Computed values

With PBE+D3, we obtain for Li2ZnSiGeO6 (space group P2) an energy of mixing from Li2ZnGe2O6 and Li2ZnSi2O6 in the P2 structure of 6.575 meV/atom.